First-principles data

formula	case	method	remark	electronic contribution to the mean static polarizability [Å^3]
gaseous SnH2(NCMe)	name: (acetonitrile)dihydridotin	ωB97M-V without VV10//ωB97X-D3(BJ)	not checked against measurements	12.7